Computed values

Formula; System; Method; Remark; Result
gas-phase reaction SiH2Me2 → SiH2Me + Me; -; a collision-limit estimate on r²SCAN-D4//PBE0-D3(BJ); not checked against measurements; "log10 of an upper bound on the high-pressure rate constant in s⁻¹ (200 °C) -19.6; log10 of an upper bound on the high-pressure rate constant in s⁻¹ (300 °C) -12.9; log10 of an upper bound on the high-pressure rate constant in s⁻¹ (400 °C) -8.2"
gas-phase reaction AlBr3(CO) → AlBr3 + CO; -; a collision-limit estimate on PBE0-D3(BJ); not checked against measurements; "log10 of an upper bound on the high-pressure rate constant in s⁻¹ (200 °C) 11.4; log10 of an upper bound on the high-pressure rate constant in s⁻¹ (300 °C) 12.4; log10 of an upper bound on the high-pressure rate constant in s⁻¹ (400 °C) 13.1"
gas-phase reaction MoCl(OH)4 → Mo(OH)4 + Cl; -; a collision-limit estimate on r²SCAN-D4//PBE0-D3(BJ); not checked against measurements; "log10 of an upper bound on the high-pressure rate constant in s⁻¹ (200 °C) -20.6; log10 of an upper bound on the high-pressure rate constant in s⁻¹ (300 °C) -13.9; log10 of an upper bound on the high-pressure rate constant in s⁻¹ (400 °C) -9.3"
the gas-phase reaction CrBr → Cr + Br; -; a collision-limit estimate on r²SCAN-D4//PBE0-D3(BJ); not checked against measurements; "log10 of an upper bound on the high-pressure rate constant in s⁻¹ (200 °C) -20.8; log10 of an upper bound on the high-pressure rate constant in s⁻¹ (300 °C) -14.7; log10 of an upper bound on the high-pressure rate constant in s⁻¹ (400 °C) -10.4"
the gas-phase reaction ZnMe2 → ZnMe + Me; -; a collision-limit estimate on PBE0-D3(BJ); not checked against measurements; "log10 of an upper bound on the high-pressure rate constant in s⁻¹ (200 °C) -15.2; log10 of an upper bound on the high-pressure rate constant in s⁻¹ (300 °C) -9.4; log10 of an upper bound on the high-pressure rate constant in s⁻¹ (400 °C) -5.4"
the gas-phase reaction SI → S + I; -; a collision-limit estimate on r²SCAN-D4//PBE0-D3(BJ); "not checked against measurements; spin-orbit coupling is treated only roughly"; "log10 of an upper bound on the high-pressure rate constant in s⁻¹ (200 °C) -10.6; log10 of an upper bound on the high-pressure rate constant in s⁻¹ (300 °C) -6.1; log10 of an upper bound on the high-pressure rate constant in s⁻¹ (400 °C) -3.0"
gas-phase reaction AlCpMe2 → AlCpMe + Me; -; a collision-limit estimate on ωB97M-V//PBE0-D3(BJ); not checked against measurements; "log10 of an upper bound on the high-pressure rate constant in s⁻¹ (200 °C) -18.8; log10 of an upper bound on the high-pressure rate constant in s⁻¹ (300 °C) -12.3; log10 of an upper bound on the high-pressure rate constant in s⁻¹ (400 °C) -7.8"
gas-phase reaction GeCl2 → GeCl + Cl; -; a collision-limit estimate on PBE0-D3(BJ); not checked against measurements; "log10 of an upper bound on the high-pressure rate constant in s⁻¹ (200 °C) -27.8; log10 of an upper bound on the high-pressure rate constant in s⁻¹ (300 °C) -20.2; log10 of an upper bound on the high-pressure rate constant in s⁻¹ (400 °C) -14.8"
the gas-phase reaction SnMe2Cl2 → SnMeCl2 + Me; -; a collision-limit estimate on ωB97M-V//PBE0-D3(BJ); not checked against measurements; "log10 of an upper bound on the high-pressure rate constant in s⁻¹ (200 °C) -13.1; log10 of an upper bound on the high-pressure rate constant in s⁻¹ (300 °C) -7.5; log10 of an upper bound on the high-pressure rate constant in s⁻¹ (400 °C) -3.7"
the gas-phase reaction V(NtBu)Br3 → V(NtBu)Br2 + Br; -; a collision-limit estimate on ωB97M(2)//PBE0-D3(BJ); not checked against measurements; "log10 of an upper bound on the high-pressure rate constant in s⁻¹ (200 °C) -18.0; log10 of an upper bound on the high-pressure rate constant in s⁻¹ (300 °C) -11.6; log10 of an upper bound on the high-pressure rate constant in s⁻¹ (400 °C) -7.2"
gas-phase reaction TeH(NHtBu) → TeH + NHtBu; -; a collision-limit estimate on ωB97M(2)//PBE0-D3(BJ); "not checked against measurements; spin-orbit coupling is treated only roughly"; "log10 of an upper bound on the high-pressure rate constant in s⁻¹ (200 °C) -4.1; log10 of an upper bound on the high-pressure rate constant in s⁻¹ (300 °C) -0.2; log10 of an upper bound on the high-pressure rate constant in s⁻¹ (400 °C) 2.5"
gas-phase reaction [GaBr]2 → 2 GaBr; -; a collision-limit estimate on ωB97M(2)//PBE0-D3(BJ); not checked against measurements; "log10 of an upper bound on the high-pressure rate constant in s⁻¹ (200 °C) 9.7; log10 of an upper bound on the high-pressure rate constant in s⁻¹ (300 °C) 10.9; log10 of an upper bound on the high-pressure rate constant in s⁻¹ (400 °C) 11.7"
gas-phase reaction GaCl2(NHMe) → GaCl2 + NHMe; -; a collision-limit estimate on PBE0-D3(BJ); not checked against measurements; "log10 of an upper bound on the high-pressure rate constant in s⁻¹ (200 °C) -16.1; log10 of an upper bound on the high-pressure rate constant in s⁻¹ (300 °C) -10.0; log10 of an upper bound on the high-pressure rate constant in s⁻¹ (400 °C) -5.7"
gas-phase reaction ZrCl4(NCMe) → ZrCl4 + MeCN; NCMe: acetonitrile; a collision-limit estimate on PBE0-D3(BJ); not checked against measurements; "log10 of an upper bound on the high-pressure rate constant in s⁻¹ (200 °C) 9.7; log10 of an upper bound on the high-pressure rate constant in s⁻¹ (300 °C) 11.0; log10 of an upper bound on the high-pressure rate constant in s⁻¹ (400 °C) 11.9"
gas-phase reaction AlF3(thf) → AlF3 + THF; thf: tetrahydrofuran; a collision-limit estimate on ωB97M(2)//PBE0-D3(BJ); not checked against measurements; "log10 of an upper bound on the high-pressure rate constant in s⁻¹ (200 °C) 0.1; log10 of an upper bound on the high-pressure rate constant in s⁻¹ (300 °C) 3.1; log10 of an upper bound on the high-pressure rate constant in s⁻¹ (400 °C) 5.3"
gas-phase reaction ReCp(CO)3 → ReCp(CO)2 + CO; -; a collision-limit estimate on CCSD(T)//PBE0-D3(BJ); not checked against measurements; "log10 of an upper bound on the high-pressure rate constant in s⁻¹ (200 °C) -12.8; log10 of an upper bound on the high-pressure rate constant in s⁻¹ (300 °C) -7.4; log10 of an upper bound on the high-pressure rate constant in s⁻¹ (400 °C) -3.7"
the gas-phase reaction HfCl2(NH2)2 → HfCl(NH2)2 + Cl; -; a collision-limit estimate on r²SCAN-D4//PBE0-D3(BJ); not checked against measurements; "log10 of an upper bound on the high-pressure rate constant in s⁻¹ (200 °C) -40.2; log10 of an upper bound on the high-pressure rate constant in s⁻¹ (300 °C) -30.2; log10 of an upper bound on the high-pressure rate constant in s⁻¹ (400 °C) -23.3"
the gas-phase reaction BPhCl2 → BCl2 + Ph; -; a collision-limit estimate on ωB97M(2)//PBE0-D3(BJ); not checked against measurements; "log10 of an upper bound on the high-pressure rate constant in s⁻¹ (200 °C) -36.2; log10 of an upper bound on the high-pressure rate constant in s⁻¹ (300 °C) -26.5; log10 of an upper bound on the high-pressure rate constant in s⁻¹ (400 °C) -19.6"
gas-phase reaction AsCl2(NCO) → AsCl2 + NCO; -; a collision-limit estimate on r²SCAN-D4//PBE0-D3(BJ); not checked against measurements; "log10 of an upper bound on the high-pressure rate constant in s⁻¹ (200 °C) -15.3; log10 of an upper bound on the high-pressure rate constant in s⁻¹ (300 °C) -9.4; log10 of an upper bound on the high-pressure rate constant in s⁻¹ (400 °C) -5.3"
gas-phase reaction GaEt3(OMe2) → GaEt3 + Me2O; -; a collision-limit estimate on ωB97M-V//PBE0-D3(BJ); not checked against measurements; "log10 of an upper bound on the high-pressure rate constant in s⁻¹ (200 °C) 12.0; log10 of an upper bound on the high-pressure rate constant in s⁻¹ (300 °C) 12.9"
gas-phase reaction LiF → Li + F; -; a collision-limit estimate on CCSD(T)//PBE0-D3(BJ); not checked against measurements; "log10 of an upper bound on the high-pressure rate constant in s⁻¹ (200 °C) -47.4; log10 of an upper bound on the high-pressure rate constant in s⁻¹ (300 °C) -36.4; log10 of an upper bound on the high-pressure rate constant in s⁻¹ (400 °C) -28.7"
gas-phase reaction In(NMe2)(OH)2 → In(NMe2)(OH) + OH; -; a collision-limit estimate on PBE0-D3(BJ); not checked against measurements; "log10 of an upper bound on the high-pressure rate constant in s⁻¹ (200 °C) -18.2; log10 of an upper bound on the high-pressure rate constant in s⁻¹ (300 °C) -11.8; log10 of an upper bound on the high-pressure rate constant in s⁻¹ (400 °C) -7.3"
gas-phase reaction GaH2(OMe) → GaH(OMe) + H; -; a collision-limit estimate on CCSD(T)//PBE0-D3(BJ); not checked against measurements; "log10 of an upper bound on the high-pressure rate constant in s⁻¹ (200 °C) -20.5; log10 of an upper bound on the high-pressure rate constant in s⁻¹ (300 °C) -14.0; log10 of an upper bound on the high-pressure rate constant in s⁻¹ (400 °C) -9.5"
gas-phase reaction Al(CH2SiMe3)Cl2 → AlCl2 + CH2SiMe3; -; a collision-limit estimate on r²SCAN-D4//PBE0-D3(BJ); not checked against measurements; "log10 of an upper bound on the high-pressure rate constant in s⁻¹ (200 °C) -16.6; log10 of an upper bound on the high-pressure rate constant in s⁻¹ (300 °C) -10.2; log10 of an upper bound on the high-pressure rate constant in s⁻¹ (400 °C) -5.7"
gas-phase reaction [SrEt2]2 → 2 SrEt2; -; a collision-limit estimate on ωB97M-V//PBE0-D3(BJ); not checked against measurements; "log10 of an upper bound on the high-pressure rate constant in s⁻¹ (200 °C) -7.6; log10 of an upper bound on the high-pressure rate constant in s⁻¹ (300 °C) -3.1; log10 of an upper bound on the high-pressure rate constant in s⁻¹ (400 °C) 0.1"
gas-phase reaction Se(SiMe3)Cl → SeCl + SiMe3; -; a collision-limit estimate on ωB97M(2)//PBE0-D3(BJ); not checked against measurements; "log10 of an upper bound on the high-pressure rate constant in s⁻¹ (200 °C) -18.8; log10 of an upper bound on the high-pressure rate constant in s⁻¹ (300 °C) -12.4; log10 of an upper bound on the high-pressure rate constant in s⁻¹ (400 °C) -7.9"
gas-phase reaction Fe(CO)4(PH3) → Fe(CO)4 + PH3; -; a collision-limit estimate on r²SCAN-D4//PBE0-D3(BJ); "not checked against measurements; a ground state's spin is unsure"; "log10 of an upper bound on the high-pressure rate constant in s⁻¹ (200 °C) 2.8; log10 of an upper bound on the high-pressure rate constant in s⁻¹ (300 °C) 5.7; log10 of an upper bound on the high-pressure rate constant in s⁻¹ (400 °C) 7.7"
gas-phase reaction [MoF5]2 → 2 MoF5; -; a collision-limit estimate on PBE0-D3(BJ); "not checked against measurements; a ground state's spin is unsure"; "log10 of an upper bound on the high-pressure rate constant in s⁻¹ (200 °C) 9.1; log10 of an upper bound on the high-pressure rate constant in s⁻¹ (300 °C) 11.0; log10 of an upper bound on the high-pressure rate constant in s⁻¹ (400 °C) 12.3"
gas-phase reaction RuCpCl(CO)2 → RuCpCl(CO) + CO; -; a collision-limit estimate on ωB97M-V//PBE0-D3(BJ); not checked against measurements; "log10 of an upper bound on the high-pressure rate constant in s⁻¹ (200 °C) 2.4; log10 of an upper bound on the high-pressure rate constant in s⁻¹ (300 °C) 5.1; log10 of an upper bound on the high-pressure rate constant in s⁻¹ (400 °C) 7.0"
the gas-phase reaction SiF3(hfac) → SiF3 + hfac; hfac: hexafluoroacetylacetonato; a collision-limit estimate on ωB97M(2)//PBE0-D3(BJ); not checked against measurements; "log10 of an upper bound on the high-pressure rate constant in s⁻¹ (200 °C) -28.8; log10 of an upper bound on the high-pressure rate constant in s⁻¹ (300 °C) -20.1; log10 of an upper bound on the high-pressure rate constant in s⁻¹ (400 °C) -14.0"
gas-phase reaction NHCl2 → NHCl + Cl; -; a collision-limit estimate on ωB97M(2)//PBE0-D3(BJ); not checked against measurements; "log10 of an upper bound on the high-pressure rate constant in s⁻¹ (200 °C) -5.1; log10 of an upper bound on the high-pressure rate constant in s⁻¹ (300 °C) -1.3; log10 of an upper bound on the high-pressure rate constant in s⁻¹ (400 °C) 1.4"
gas-phase reaction InMe2(OiPr) → InMe2 + OiPr; -; a collision-limit estimate on PBE0-D3(BJ); not checked against measurements; "log10 of an upper bound on the high-pressure rate constant in s⁻¹ (200 °C) -16.1; log10 of an upper bound on the high-pressure rate constant in s⁻¹ (300 °C) -9.9; log10 of an upper bound on the high-pressure rate constant in s⁻¹ (400 °C) -5.5"